DFT results

AM05 predicts that SnPb5S5Se in P3m1, No. 156 has an E_form of -0.49 eV per atom.